{"compound": "HgMnSSe", "space_group": "Cm", "method": "N12", "remark": "doubtful: it includes the strain energy of another functional's geometry", "ΔHf [eV atom⁻¹]": -0.10}
{"compound": "bismuth sulfide (Bi₃S₄)", "space_group": "R3̄m", "method": "optB88-vdW", "ΔHf [eV atom⁻¹]": -0.43}
{"compound": "As₂BiY₃", "space_group": "P3̄m1", "system": "ordering with P3m1 symmetry, 17% of pairs unlike", "method": "MS-PBEl", "remark": "doubtful: it includes the strain energy of another functional's geometry", "ΔHf [eV atom⁻¹]": -1.41}
{"compound": "V5Cr3", "space_group": "P4/mmm", "method": "PET-OMat-S (machine-learned potential)", "ΔHf [eV atom⁻¹]": -0.07}
{"compound": "silver copper hafnium selenide (AgCu₂HfSe₄)", "space_group": "I4̄2m", "method": "SevenNet-l3i5 (machine-learned potential)", "ΔHf [eV atom⁻¹]": -0.46}
{"compound": "Ti3VN2", "space_group": "Imma", "method": "optB88-vdW", "remark": "doubtful: it includes the strain energy of another functional's geometry", "ΔHf [eV atom⁻¹]": -1.34}
{"compound": "rubidium magnesium bismuth chloride (RbMgBiCl₆)", "space_group": "P312", "method": "LDA", "ΔHf [eV atom⁻¹]": -1.71}
{"compound": "lanthanum nickel vanadium oxide (La₂NiVO₆)", "space_group": "R3̄", "method": "HSE06", "remark": "not the ground state", "ΔHf [eV atom⁻¹]": -2.95}
{"compound": "AgOSb", "space_group": "Pnma", "method": "PBEsol", "remark": "doubtful: two programs disagree under PBEsol", "ΔHf [eV atom⁻¹]": -0.27}
{"compound": "ordered Ga₀.₂Sc₀.₈N", "space_group": "R3̄m", "method": "PBEsol", "ΔHf [eV atom⁻¹]": -1.69}
{"compound": "intermetallic LaIrPb₂", "space_group": "Cmcm", "method": "PBEsol", "ΔHf [eV atom⁻¹]": -0.28}
{"compound": "barium calcium zirconium oxide (BaCaZr₂O₆)", "space_group": "Amm2", "method": "MACE-MPA-0 (machine-learned potential)", "ΔHf [eV atom⁻¹]": -3.33}
{"compound": "intermetallic IrCu₆", "space_group": "Fmmm", "method": "r2SCAN", "ΔHf [eV atom⁻¹]": 0.10}
{"compound": "barium copper cadmium sulfide (Ba₂Cu₂Cd₂S₅)", "space_group": "C2/m", "method": "GAM", "ΔHf [eV atom⁻¹]": -0.85}
{"compound": "copper aluminum gallium telluride (Cu₂AlGaTe₄)", "space_group": "Pc", "method": "r2SCAN", "ΔHf [eV atom⁻¹]": -0.39}
{"compound": "CrMn₂S₆Si", "space_group": "R3", "method": "r2SCAN", "ΔHf [eV atom⁻¹]": -0.81}
{"compound": "Hf₂N₂Se", "space_group": "P6₃/mmc", "method": "PET-OMat-S (machine-learned potential)", "ΔHf [eV atom⁻¹]": -1.73}
{"compound": "intermetallic CuCo₃Al₂", "space_group": "P4/mmm", "method": "BLYP", "remark": "doubtful: it includes the strain energy of another functional's geometry", "ΔHf [eV atom⁻¹]": -0.25}
{"compound": "potassium magnesium cobalt hydride (K₂MgCoH₆)", "space_group": "P3̄m1", "method": "r2SCAN", "ΔHf [eV atom⁻¹]": -0.27}
{"compound": "VB4", "space_group": "Immm", "method": "N12", "ΔHf [eV atom⁻¹]": -0.40}
{"compound": "Sc2SbS", "space_group": "R-3m", "method": "HSE06", "ΔHf [eV atom⁻¹]": -1.53}
{"compound": "intermetallic Fe₇Re₆", "space_group": "R3̄m", "method": "PBEsol", "ΔHf [eV atom⁻¹]": -0.10}
{"compound": "intermetallic Zr₄CoNi", "space_group": "I422", "method": "mBEEF", "ΔHf [eV atom⁻¹]": -0.30}
{"compound": "Ba2GaSnAs", "space_group": "P21/m", "method": "r2SCAN", "ΔHf [eV atom⁻¹]": -0.93}